First-principles data

Within DFT-r2SCAN, a Zn atom (bonded to 4 O at 1.92 to 2.03 Å) in amorphous In-Ga-Zn oxide (In:Ga:Zn = 1:3:6) (defect-free, quenched sample 4) (remark: such values missed their lab check; a learned potential made the glass) is found to have a ⁶⁷Zn quadrupole coupling C_Q (eQV_zz/h) of 15.8 MHz and a quadrupole asymmetry parameter η of 0.81.

Within B3LYP-D4/C-PCM with 12 explicit outer waters, aqueous [Ni(C2O4)(OH)(H2O)3]⁻ (octahedral, triplet, ligand bound by 2 carboxyl O; ligand, in any protonation state: oxalate) is found to have an avg. d(Ni–O_carboxyl) of 2.074 Å, an average Ni–OH bond length of 2.026 Å, an average Ni–O distance to the coordinated water molecules of 2.135 Å, a number of solute–H···OH₂ hydrogen bonds to the outer waters of 5 and a count of accepted hydrogen bonds from outer-sphere water of 9.

polar orthorhombic (Pca21) HfO2 with La on 6.25% of the cation sites and Mo on 3.12% of the cation sites (stress-free, one quasi-random Hf29La2MoO64 cell) was studied in DFT-HSE06 (remark: not checked against measurements), where its unit-cell edge length a equals 5.307 Å, its cell length b equals 5.079 Å and its lattice parameter c equals 5.102 Å.

Within r²SCAN on r²SCAN+rVV10 geometries, one HF molecule in organosilicate glass (SiCOH) with CH3/Si = 1/3 (Si₃₀C₁₀O₅₅H₃₀ model) (at the bottleneck of one simulation cell, centered 2.5 Å from the nearest atom of the unperturbed glass, shortest guest–host contact H···O 2.26 Å) (remark: not checked against measurements; the glass is a bond-switching model; a lower path may be missing) is found to have a permeation barrier (highest point on the lowest-barrier path through the glass, relative to the free gas) of -0.17 eV and a diffusion activation energy ED (maximum along the most favourable pathway through the glass, measured from the most stable site) of 0.28 eV.

Within optB88-vdW//r²SCAN+rVV10, the reaction O-H* + Hf(NMe2)4 → O-Hf(NMe2)3* + HNMe2 (Hf(NMe2)4 = tetrakis(dimethylamido)hafnium) at a full inhibitor layer of acetylacetone (enol) (bound by Hacac + OH* → C5H7O2* + H2O; 2.8 per nm²) on OH-covered wurtzite CoO(0001) (5.7 bridging OH/nm²) as a model for the native oxide on Co (A = 1.40 nm² per cell) (remark: not checked against measurements; this method nearly closes the oxide's gap) is found to have a reaction energy to the adsorbed products, relative to the separated reactants of -0.11 eV and a reaction energy from the separated reactants to the separated products of 0.28 eV.

A Ga atom (neighbours O at 1.79, 1.84 and 1.86 Å; nearest metal Ga at 3.03 Å; 2.0 Å from the defect) at an O vacancy (charge +1; the missing O was bonded to 1 In and 2 Ga; nearest metals Ga at 1.8 Å, Ga at 2.0 Å, In at 2.5 Å, In at 3.2 Å and Ga at 3.7 Å) in amorphous InGaZnO4 (cooled at 3 K/ps) was studied in LAK on r²SCAN geometries (remark: not checked against measurements; a learned potential made the glass; the isotropic part lacks core polarization; this form is never the stable one in HSE06), where its ⁶⁹Ga isotropic hyperfine coupling constant equals 512 MHz, its ⁶⁹Ga hyperfine tensor principal component with the smallest absolute value equals 469 MHz, its ⁶⁹Ga hyperfine principal value (intermediate in magnitude) equals 471 MHz and its gallium-69 principal hyperfine parameter A of largest magnitude equals 597 MHz.

Within r²SCAN molecular dynamics, the N primary knock-on atom (PKA) in AlN (space group #186) (WZ, PKA coordinated by 4 Al, 192 atoms, 0 K, [0.11 0.08 -0.19 -1] recoil, 10° to a PKA→bonded neighbor vector, impact parameter b = 0.3 Å for Al 1.9 Å downrange) (remark: not checked against measurements) is found to have a threshold displacement energy for any permanent damage of 49.1 eV and a threshold displacement energy for Frenkel pair formation (not necessarily involving the struck atom) of 49.1 eV.

oxygen vacancy with 2 incorporated hydrogen atoms near the interface of amorphous Al₂O₃ on amorphous InGaZnO₄ (in the amorphous Al₂O₃, 0.4 Å away from interface 2) was studied in DFT-HSE06 (remark: one site in one model; this method missed its lab check), where its isotropic part of the 115In hyperfine tensor at the atom with the largest spin, charge state +1 equals 8078.0 MHz.

Within rev-vdW-DF2, an adlayer of C6H6 on Mo(321) (1.11 nm² cell) is found to have a work function at a coverage of 3.6 per nm² of 3.36 eV and a mean net charge per adsorbate from Bader analysis, coverage 3.6 per nm² of -1.07 e.

Within RPBE, a threefold-coordinated Si atom (C_3≡Si•) near the interface of SiO₂ on polar 4H-SiC faces (0.8 Å into the 4H-SiC from interface 1, the Si face, (0001), of 4H-SiC against SiO2, total charge 0, reaction: Si• + HCl → Si-Cl + H) (remark: one path at one site in one model; the released atom ends up bonded, not free; not checked against measurements) is found to have an ETS − EFS of 2.07 eV.

Within r²SCAN+rVV10, Zn-substituted wurtzite GaN, 12.5% on cation sites, with 4.17% of N sites vacant to compensate (zero stress, single Ga₄₂Zn₆N₄₆ SQS, lowest-energy unconstrained switching path found, 48 f.u. reversed) (remark: not checked against measurements) is found to have an energy barrier for polarization reversal of 104.6 meV per formula unit.

The reaction Ru(chd)(CO)3 → Ru(chd)(CO)2* + CO (Ru(chd)(CO)3 = tricarbonyl(1,3-cyclohexadiene)ruthenium) on Cu2O(100) with 5.6 bridging OH per nm² (a model of copper's native oxide) (1.43 nm² cell, gas at 10 Pa) was studied in transition-state theory on HSE06-D3(BJ)//r²SCAN+rVV10 (remark: r2SCAN+rVV10 missed its lab check on sticking probabilities), where its Arrhenius Ea of the reaction from the adsorbed state at 250 °C equals 1.50 eV, its log10 of the first-order rate constant for reaction of the adsorbed species, in s⁻¹, at 250 °C equals -2.4, its decadic logarithm of the reverse reaction rate constant, k in s⁻¹, at 250 °C equals 8.4 and its log10 γ (γ = reaction probability per collision) at 250 °C equals -12.7.

the aqueous cleavage of the Si-O bond of Si(OH)2F-OSiH3 (a cluster model of SiO2) by HF with acetic acid (3 further explicit waters, etchant at 1 mol/L, its parts already together, associative path) was studied in ωB97M-V/C-PCM//B3LYP-D4 (remark: this method missed its lab check; the change with temperature is unreliable), where its base-10 logarithm of the per-bond Eyring rate in s⁻¹ at 80 °C and a pre-associated etchant concentration of 1 mol L⁻¹ equals 3.5.

An inhibitor layer of pyridine (bound by pyridine → C5H4N* + ½ H2) on bare TiN(100) (1.78 nm² cell) was studied in optB88-vdW//r²SCAN+rVV10 (remark: r2SCAN+rVV10 missed its lab check on layers' densities and losses; its electronic state is in doubt), where its reaction energy per additional molecule on increasing the coverage from 0 to 0.6 nm⁻² equals -0.74 eV, its reaction energy per additional molecule on increasing the coverage from 0.6 to 1.1 nm⁻² equals -0.84 eV, its reaction energy per additional molecule on increasing the coverage from 1.1 to 1.7 nm⁻² equals -0.84 eV, its reaction energy per additional molecule on increasing the coverage from 1.7 to 2.2 nm⁻² equals -0.88 eV, its reaction energy per additional molecule on increasing the coverage from 2.2 to 2.8 nm⁻² equals -0.83 eV and its reaction energy per additional molecule on increasing the coverage from 2.8 to 3.4 nm⁻² equals -0.89 eV.

A Cl atom (bonded to Al of the surface) of reacted TiCl4 (split into Cl3Ti (on Al and O) and Cl (on Al)) on bare amorphous Al2O3 (coverage 0.90 per nm²) was studied in r²SCAN ΔSCF on r²SCAN+rVV10 geometries (remark: not checked against measurements; one small patch, and a learned potential made the glass; other products may be lower), where its ΔEB(Cl 2p3/2) relative to Ti-bonded Cl in TiCl₄ gas equals -1.78 eV, its initial-state contribution to the Cl 2p3/2 core-level shift relative to Cl bonded to Ti in gas-phase TiCl₄ equals -1.23 eV and its electronic relaxation part of the chlorine 2p3/2 XPS shift, referenced to Cl attached to Ti in TiCl₄ vapour equals -0.55 eV.

A C interstitial (Cᵢ) in beta-Si₃N₄ (space group #176) (charge +1, spin 1/2, about C1 symmetry, nucleus: Si with 4 N at 1.70 to 1.74 Å, 2.42 Å from the atom with the most spin) was studied in DFT-HSE06, where its atomic spin population (Voronoi partitioning) equals 0.024 electrons, its site-projected net spin of s character (PAW sphere) equals 0.007 electrons, its l = 1 component of the spin population in the atom's PAW sphere equals 0.008 electrons and its integrated d spin density inside the atomic PAW sphere equals 0.007 electrons.

polar orthorhombic ZrO₂ (space group 29) with cation-site Sr at 3.12% and compensating O vacancies on 1.56% of the O sublattice ((111) film, 0% biaxial strain, Zr₃₁SrO₆₃ SQS cell, homogeneous polarization switching via the tetragonal phase) was studied in DFT-PBEsol (remark: not checked against measurements), where its energy barrier for polarization reversal equals 37.6 meV per formula unit, its E_reversed − E_initial (dopants fixed in place) equals 23.1 meV per formula unit and its switched charge density along c divided by two (Ps) equals 49.0 μC/cm².

pseudomorphic Zn on Al(111) was studied in RPBE (remark: the same calculation in r2SCAN+rVV10 missed its lab check on wetting), where its ΔE per atom for adding monolayer 1 from unstrained bulk metal (< 0 for wetting) equals -0.10 eV, its energy change per atom on transferring metal from its unstrained bulk to monolayer 2 equals 0.02 eV, its energy change per atom on transferring metal from its unstrained bulk to monolayer 3 equals 0.00 eV, its Δγ = (EML/sub − E_sub − N E_bulk)/A equals -0.22 J/m^2, its binding energy per atom of the first monolayer relative to free atoms (positive = bound) equals 0.84 eV and its energy per atom to bury the first monolayer beneath the top substrate layer equals 0.14 eV.

Within DFT-r2SCAN, a Zn atom (bonded to 4 O; 3.22 Å from the defect) at an O vacancy (charge +2; the missing O was bonded to 4 Zn; nearest metals Zn at 1.9 Å, Zn at 2.0 Å, Zn at 2.1 Å, Zn at 2.5 Å and Zn at 2.9 Å) in amorphous In-Zn oxide (In:Zn = 1:5) (remark: such values missed their lab check; a learned potential made the glass) is found to have a ⁶⁷Zn quadrupole coupling C_Q (eQV_zz/h) of -16.4 MHz and a quadrupole asymmetry parameter η of 0.55.

Within optB88-vdW//r²SCAN+rVV10, the reaction hexyne → C6H9* + H* (by C-H scission; hexyne = 3-hexyne) on bare Co(0001) surface (A = 0.84 nm² per cell) (remark: r2SCAN+rVV10 missed its lab check on barriers) is found to have an ETS − EIS, with the adsorbed state as initial state (IS) of 0.62 eV and a transition-state energy relative to the separated reactants of -2.20 eV.

Within LAK on r²SCAN geometries, a Ga atom (bonded to 5 O; 3.65 Å from the defect) at interstitial H (charge -1; as a hydroxyl; nearest metals Zn at 2.4 Å, Zn at 2.4 Å, Zn at 2.5 Å, Ga at 2.8 Å and In at 3.0 Å) in a-InGaZnO (In:Ga:Zn = 1:1:2) (remark: such values missed their lab check; a learned potential made the glass; it may ionize in a larger cell; metals trap two of the electrons, and in HSE06 such forms are almost never as stable as charge +1) is found to have a nuclear quadrupole coupling constant C_Q of ⁷¹Ga of -17.0 MHz.

Within ωB97M-V/SMD//B3LYP-D4, the aqueous oxidation of the Ge-Ge bond of GeH2(GeH3)-GeH3 (a cluster model of germanium) by peracetic acid (3 further explicit waters, etchant at 1 mol/L, one-step oxidation) (remark: this method missed its lab check) is found to have an E_elec(RC) rel. to isolated reactants of -33.4 kJ/mol and an electronic energy change from the isolated reactants to the product complex of -393.7 kJ/mol.

A freestanding 0.56 nm (101̄0) film of MoP (space group #187) (asymmetric slab of 4 atomic layers, P-terminated top surface, T = 300 K, transport along [12̄10]) was studied in PBEsol on rescaled r²SCAN geometries (remark: not checked against measurements), where its ballistic Landauer conductance per width equals 3.90 G₀/nm, its ballistic electrical conductance divided by cross-section area equals 0.544 ×10¹⁵ S/m², its area-normalized ballistic conductance relative to bulk equals 0.866 and its conductivity ratio σ/σ_bulk assuming equal, constant relaxation times equals 0.553.

The IDB*-type inversion domain boundary on the (101̄0) plane of GaN (space group #186) (10×10²⁰ h⁺/cm³ in the valence band) was studied in DFT-r2SCAN, where its expansion normal to the fault plane equals 0.047 Å.